First-principles data

With r2SCAN shifted to the HSE06 gap, we obtain for MnNaSSe (#59) an α_direct at λ = 589 nm of 11 per μm. Calculations on AlFe₅Mn₂ (#139) with DFT-r2SCAN yield a lowest volume plasmon energy E_p of 16.01 eV.